DFT results

Task: estimate the DFT (PBEsol) result for HfO2 (space group No. 14) (monoclinic baddeleyite phase, a < b < c, β = 100°, [001] tension, all other stress components relaxed) (remark: not checked against measurements).
Answer: ε_eng at peak tensile stress 8.8 %